We ran HSE06 on La2NiCuAs2 [P-6m2] and found that its DOS near EF (about ±0.4 eV) is 0.509 states/eV per atom, its G_VRH is 50.15 GPa, its E_VRH is 127.9 GPa, its second-order elastic constant C11 is 183.1 GPa, its second-order elastic constant C12 is 74.13 GPa and its second-order elastic constant C13 is 52.19 GPa.
We ran LDA on TaTiW2 intermetallic [P4/mmm] (SL with (m, n) = (1, 1)) and found that its DOS near EF (about ±0.4 eV) is 1.097 states/eV per atom.
We ran r2SCAN-L on B19 WIr and found that its DOS near EF (about ±0.4 eV) is 0.653 states/eV per atom.
When Cu10InPb intermetallic [Pmmm] is calculated with HSE06, the DOS near EF (about ±0.4 eV) is 0.217 states/eV per atom.
We ran HSEsol on the ytterbium nickel arsenide YbNi2As2 [I4/mmm] and found that its DOS near EF (about ±0.4 eV) is 0.365 states/eV per atom.
When MnIr2Co intermetallic [P4/mmm] is calculated with GGA-PBEsol, the DOS near EF (about ±0.4 eV) is 1.085 states/eV per atom, the spin polarization ratio near the Fermi energy is 41.64 %, the max. atomic spin moment ms is 2.408 Bohr magnetons, the orbital magnetic moment μL of the most magnetic species is 0.050 Bohr magnetons, the G_VRH is 192.8 GPa and the E_VRH is 476.4 GPa.
We ran HSEsol on the cesium rubidium cadmium antimonide CsRbCd2Sb2 [P4mm] and found that its DOS near EF (about ±0.4 eV) is 0.071 states/eV per atom and its largest normal-mode wavenumber at the simulation cell's Brillouin-zone center is 147.3 cm^-1.
When HfTiNb4 intermetallic [C2/m] (SL with (m, n) = (2, 2)) is calculated with r2SCAN+SOC, the DOS near EF (about ±0.4 eV) is 1.392 states/eV per atom.